Calculated properties

Formula & Space group & Case & Functional & Bulk value of the shortest Cr bond length [Å] & Löwdin charge of Cr in the bulk [e] & Hirshfeld-projected atomic moment of chromium at a bulk site, away from the dislocation [μ_B] \\
\hline
Zr & P63/mmc & Cr on Zr's site at the prismatic ⟨a⟩ edge dislocation, dislocation with 1/3⟨11-20⟩ Burgers vector on the (1-100) slip plane, line sense along [0001], supercell length 10.2 Å per defect along the line & PBEsol & 3.08 & 0.50 & 3.06 \\